DFT results

Task: estimate the PET-OMat-S (machine-learned potential) result for tetragonal CrLi2NaO4 (space group I-42m, no. 121).
Answer: volume 11.8 Å³/atom

Q: What does HSE06 give for CaInSn (space group P63/mmc)?
A: The volume is 27.2 Å³/atom.